Compound  Symmetry  Case  Theory  Energy difference ΔE with respect to the unstrained lattice [meV per atom]  Average in-plane stress (tensile positive) [GPa]
tetragonal gallium arsenide  P4₂/mnm  under biaxial strain of +1.2% in the (001) plane  PET-OMat-S (machine-learned potential)  2.468  1.263
In4GaSb5  Imm2  -1.2% biaxial strain in the (001) plane  LDA  2.018  -0.848